Formula & Space group & Case & Method & Remark & Binding energy of interstitial Br to the vacancy (positive if they attract, without zero-point energy) [eV] & Binding energy of interstitial Br to the vacancy (positive if they attract, with zero-point energy from r2SCAN) [eV] \\
\hline
nickel monoaluminide (NiAl) & Pm$\bar{3}$m, No. 221 & bromine trapped by the nickel vacancy, bromine with 8 Al and 6 Ni in its coordination shell & PBEsol on rescaled r2SCAN geometries & not checked against measurements; the small cell strains the interstitial, raising its energy & 3.83 & 3.85 \\